DFT results

KAlF4 [P21/m], electrons by r²SCAN+SOC -> maximum power factor divided by relaxation time at room temperature 3.2 ×10¹⁰ W/(m K² s), maximum power factor divided by relaxation time at 600 K 8.8 ×10¹⁰ W/(m K² s), maximum power factor divided by relaxation time at 900 K 16 ×10¹⁰ W/(m K² s)
Cd(C2H6OS)2(SCN)2 [P-1, No. 2], holes by r²SCAN+SOC -> maximum power factor divided by relaxation time at room temperature 11 ×10¹⁰ W/(m K² s), maximum power factor divided by relaxation time at 600 K 14 ×10¹⁰ W/(m K² s), maximum power factor divided by relaxation time at 900 K 15 ×10¹⁰ W/(m K² s)